First-principles data

Within r²SCAN, an O vacancy with added 2 H near the interface of amorphous HfO2 on amorphous In3GaZn2O8 (2.9 Å into the amorphous In3GaZn2O8 from interface 1) (remark: one site in one model; shallow levels aren't counted; the passivant doesn't stay bonded at the defect; includes a wider rearrangement of the stack) is found to have a thermodynamically stable charge state with E$_F$ at the valence band maximum of amorphous In$_3$GaZn$_2$O$_8$ of 4 e and a defect charge state with the Fermi level at the conduction band edge of amorphous In$_3$GaZn$_2$O$_8$ of 2 e.

an O vacancy with added N near the interface of amorphous Al2O3 on amorphous In3GaZn2O8 (6.7 Å into the amorphous In3GaZn2O8 from interface 2) was studied in HISS (remark: one site in one model; shallow levels aren't counted; includes a wider rearrangement of the stack), where its thermodynamically stable charge state with E$_F$ at the valence band maximum of amorphous In$_3$GaZn$_2$O$_8$ equals 4 e and its defect charge state with the Fermi level at the conduction band edge of amorphous In$_3$GaZn$_2$O$_8$ equals -1 e.